We ran BEEF-vdW on PbSnRh10 (Cmmm) ((2,2) superlattice) and found that its density of states within about 0.4 eV of the Fermi energy is 1.278 states/eV per atom.